DFT results

formula, symmetry, case, functional, remark, hole effective mass (harmonic mean over directions) [m₀]
orthorhombic C3H5N3O8, Cmc2_1, at 2 GPa, HSE06+D3(BJ), doubtful, 4.266
orthorhombic Cs3Na6SbAs2O12, I222, +1.5% shear strain between [010] and [001], r2SCAN meta-GGA, doubtful, 2.287